Computed values

Crystal	Space group	Case	Theory	Remark	Result
(11-20) CoPtNiAl surface	R3m	film 4.0 angstroms in thickness	PBEsol+DMFT	-	largest lasting moment of a d shell in the paramagnet 1.264 μB; largest instantaneous moment of a d shell 1.725 μB; mass enhancement of the quasiparticles 3.337
MgYSn2	I4/mmm	neutral Sn interstitial, 36-atom cell	r2SCAN meta-GGA	-	density of states within about 0.4 eV of the Fermi level 0.432 states/eV per atom
CaCu2As2	P-3m1	Si substituting for As, 1 in 18	DFT-LDA	-	density of states within about 0.4 eV of the Fermi level 0.619 states/eV per atom
SbGaTe3	P21/m	sheet, 2 layers	r2SCAN meta-GGA	-	electron affinity 4.51 eV
CaHCl2	P-1	Se-for-Cl substitution (site 1 of 2), 1 of 20 replaced	SCAN+rVV10	-	net spin moment of the cell 1 μB; largest spin moment on one atom 0.526 μB
IrCo2Ga	F-43m	-	DFT (PBEsol)	-	density of states within about 0.4 eV of the Fermi level 1.090 states/eV per atom; spin polarisation near the Fermi level -64.43 %; largest spin moment on one atom 1.736 μB
TiSn2PtSe8	P3m1	neutral Sn-site vacancy (site 2 of 2), supercell of 36 atoms	r²SCAN+rVV10	doubtful: the moment doesn't fit the electron count, so bands are partly filled on this k-mesh	net spin moment of the cell 1.372 μB; largest spin moment on one atom 0.282 μB
(11-20) InAl2B2As5 surface	R3m	film 3.8 angstroms in thickness	r²SCAN+D3(BJ)	-	calculated smallest direct gap 1.723 eV
In2PSb	P-1	Te-for-P substitution (6-fold site), 1 of 9 replaced	HSE06 hybrid DFT	-	density of states within about 0.4 eV of the Fermi level 0.251 states/eV per atom
(101) EuFe2P2 surface	I4/mmm	film 3.5 angstroms in thickness	DFT (PBEsol)	-	work function 4.63 eV
WCo2Ni	I-4m2	-	HSE12s	-	net moment 0.88 μB/atom
(100) MgCd2Hg2Se5 surface	I-4m2	film 8.6 angstroms in thickness	DFT (PBEsol)	-	surface energy 0.30 J/m2